Sc₈O₁₁ (P1̄) | mBJ | calculated band gap in mBJ 1.42 eV
Sn2TeSe3 (P-3m1) | mBJ | calculated band gap in mBJ 0.68 eV
TlGaAs2 (Pmc21) | mBJ | calculated band gap in mBJ 0.00 eV